First-principles data

* hafnium monosulfide (HfS) (I4_1md, no. 109), (1 1 0) surface, 13.1 Å slab: HLE16 electron affinity 3.35 eV
* BrI2La (Cmcm, no. 63), nanosheet, layer count 2: rMS-RPBEl electron affinity 3.47 eV
* Cs4CuRbSb2 (R-3m, no. 166), (10-10) surface, 9.1 Å slab: r2SCAN (remark: doubtful: the result may have an error that comes from the set-up or the analysis) electron affinity 1.35 eV
* rubidium bisulfide (RbHS) (Cmcm, no. 63), (1 0 0) surface, 4.9 Å slab: BLYP electron affinity 1.35 eV
* CdO (I4/mcm), (101) surface, 8.0 Å film: rev-vdW-DF2 electron affinity 4.96 eV
* Ga3PAs2 (C2), (100) surface, 5.9 Å film: r2SCAN electron affinity 4.80 eV
* As2STe2 (R-3m, no. 166), nanosheet, 1-layer-thick film: r²SCAN+rVV10 electron affinity 3.88 eV
* N2OZr2 (I4/mmm, no. 139), (1 0 0) surface, 10.0 Å slab: LDA electron affinity 2.80 eV
* Al2Te3 (Cc), (010) surface, 19.0 Å film: HSE06 electron affinity 3.80 eV
* Ge2SeTe (Pmc21), sheet, 1 layer: MS2 electron affinity 3.43 eV
* indium orthotantalate (InTaO4) (Cmmm, no. 65), (1 0 0) surface, 6.8 Å slab: r2SCAN electron affinity 5.71 eV
* ordered AlP0.4As0.4Sb0.2 (R3m, no. 160), (11-20) surface, 8.0 Å slab: TASK electron affinity 3.81 eV
* HKPd (Cmcm, no. 63), (1 0 0) surface, 5.4 Å slab: HISS+SOC electron affinity 1.65 eV
* Cs2PtF6 (P-3m1), (10-10) surface, 10.7 Å film: TASK electron affinity 2.07 eV
* ordered Hf0.75Ti0.25Se2, nanosheet: r2SCAN electron affinity 5.35 eV
* ordered AgAlS0.5Se1.5 (C2, no. 5), (1 0 0) surface, 10.8 Å slab: TASK electron affinity 3.63 eV
* IrSiTe (P2_1/c, no. 14), (0 1 0) surface, 12.5 Å slab: HSE06 electron affinity 4.64 eV
* ordered PdSe0.5S1.5 (P2_1, no. 4), (1 0 0) surface, 5.8 Å slab: r²SCAN+rVV10 electron affinity 4.74 eV
* ordered GaP0.8Sb0.2 (Cm, no. 8), (0 1 0) surface, 7.9 Å slab: PBEsol electron affinity 4.17 eV
* Al2As3In (Pmn2_1, no. 31), (1 0 0) surface, 8.2 Å slab: rev-vdW-DF2 electron affinity 3.95 eV
* MgMn2F6 (R-3), (10-11) surface, 9.2 Å film: HSE06 electron affinity 2.54 eV
* AsCs2Tl (P2_1/m, no. 11), (0 1 0) surface, 7.5 Å slab: PBEsol electron affinity 1.94 eV
* ordered Mg0.2Hg0.8S0.2Te0.8 (I-4m2, no. 119), (1 0 0) surface, 9.1 Å slab: N12-SX electron affinity 4.05 eV
* Ga2N3Sc (Cmc2_1, no. 36), (1 1 0) surface, 9.7 Å slab: PBEsol electron affinity 2.66 eV